Computed values

Crystal  Space group  System  Theory  Remark  Result
ordered Ta0.5Nb0.5Si  R-3m  -  PET-MAD-S 1.6 (machine-learned potential)  -  bulk modulus 154 GPa
MnCo2InN  P4/mmm  -  MACE-MPA-0 (machine-learned potential)  -  volume per atom 11.7 Å³ per atom
LaBi2  Cmmm  -  DFT-HSE06  doubtful: it includes the strain energy of another functional's geometry  formation enthalpy -0.85 eV per atom
Ti2V2C3N  R-3m  -  DFT-r2SCAN  -  volume per atom 9.3 Å³ per atom
CrMn2Pd  Fm-3m  -  DFT-PBEsol  doubtful: the cell is unstable against strain in DFT  C11 73.20 GPa; C12 130.3 GPa; C44 82.09 GPa
AuIn3As2S2  P-4m2  -  TPSSh  doubtful: the run may have ended in a false, metastable or unconverged electronic or spin state  theoretical VBM–CBM gap 0.27 eV
YHf2Al4  I4/mmm  -  DFT (LDA)  -  theoretical VBM–CBM gap 0.00 eV
cubic perovskite SrTaO3  -  -  AM05  -  volume per atom 13.0 Å³ per atom
CsInMo2O8  P-3m1  -2.4% uniaxial strain along [11-20]  DFT-HSE06  -  average Poisson strain 1.013 %
Ti2Au2AlTl  P-4m2  -  DFT (LDA)  -  Debye temperature derived from elastic moduli 272.1 K
Cr5Fe3  Cmmm  -  MACE-MPA-0 (machine-learned potential)  -  isotropic shear modulus μ (Hill approximation) 102.2 GPa; E_Hill 256.1 GPa; Voigt-Reuss-Hill Poisson ratio ν_VRH 0.253; polycrystalline longitudinal sound velocity 6.363 km/s; isotropic aggregate V_S 3.660 km/s; Debye temperature derived from elastic moduli 534.2 K
C3H9ClSi  P21/m  +5.4% shear strain between [001] and [010]  rVV10  doubtful  hole eff. mass (directional harmonic avg.) 2.009 m0
Ta  Fd-3m  -  LAK  doubtful: it includes the strain energy of another functional's geometry  energy relative to the Cccm phase 24.88 meV/atom
Cu2ZnGeS4  Ama2  in the unit cell of Cu2ZnSnS4  DFT-PBEsol  -  mean density of states in a window of roughly ±0.4 eV centred on E_F 0.352 states/eV per atom
Ba2CdB2O6  R-3m  on the lattice of Ba2MgB2O6  DFT-HSE06  -  theoretical VBM–CBM gap 5.57 eV
FePbSi  Ima2  -  MACE-MPA-0 (machine-learned potential)  not the ground state  bulk modulus 89 GPa
anti-Ruddlesden–Popper Ca4As2O  -  biaxially strained by -0.75% in the (100) plane  PET-MAD-S 1.6 (machine-learned potential)  -  total energy per atom referenced to zero strain 1.174 meV/atom; average in-plane stress (σ_xx + σ_yy)/2 (tensile > 0) -1.136 GPa
TaRh2  C2/m  -  DFT-PBEsol  -  formation enthalpy -0.56 eV per atom
MgTiCl6  P-3  -  PET-OMAD-S (machine-learned potential)  -  bulk modulus 8 GPa
SrSn2Te3  P-3m1  -  DFT-HSE06  -  bulk modulus 40 GPa
TlInCl6  C2  -  mBEEF  -  m_e* 1.08 m0
ordered Zr0.5Ti0.5S0.5Se1.5  Pm  -  r2SCAN+rVV10  -  ⟨d_NN⟩ (Zr site, 6-fold coordination) 2.650 Å
Nb3Ru  Pm-3n  ε_[111] = -1%, uniaxial  DFT-r2SCAN  -  mean density of states in a window of roughly ±0.2 eV centred on E_F 0.667 states/eV per atom; total energy per atom referenced to zero strain 0.859 meV/atom; uniaxial tensile stress (negative in compression) -1.615 GPa
BiTaS4  C2/m  -  rev-vdW-DF2  -  mean density of states in a window of roughly ±0.2 eV centred on E_F 0.099 states/eV per atom
WTa2Al8  C2/m  -  DFT-PBEsol  -  mean density of states in a window of roughly ±0.4 eV centred on E_F 0.396 states/eV per atom
BeZn6S7  R3m  -  PET-OMat-S (machine-learned potential)  -  volume per atom 19.4 Å³ per atom
Ni3Sn-type Ni3In  -  under 8 GPa pressure  BEEF-vdW  -  net spin moment 0.11 μB/atom
Sn3S5Se  R3  -  r2SCAN+rVV10  -  theoretical E_g^dir 1.677 eV
ordered Cd0.75Hg0.25S  R3m  biaxially strained by +3% in the (11-20) plane  MN15  -  theoretical VBM–CBM gap 2.53 eV
Ba2MnMoO6  Fm-3m  -  PBEsol+DMFT  -  maximum long-time d-shell magnetic moment in the paramagnetic phase 4.681 Bohr magnetons; largest instantaneous d-shell moment m_inst 4.713 Bohr magnetons
ordered LaTa0.5Nb0.5O4  C2  biaxially strained by -1.6% in the (100) plane  evGW0@r2SCAN  -  theoretical E_g^dir 6.033 eV
AgAu2CuIn2  P3m1  -  PET-OMat-S (machine-learned potential)  -  C11 98.34 GPa; C12 96.03 GPa; C13 62.86 GPa; C33 134.2 GPa; C44 2.80 GPa